In4SbAs2P [Pm], 2 + 2 superlattice | r2SCAN meta-GGA | average distance d_avg from Sb to the 4 nearest atoms 2.778 Å | average distance d_avg from P to the 4 nearest atoms 2.604 Å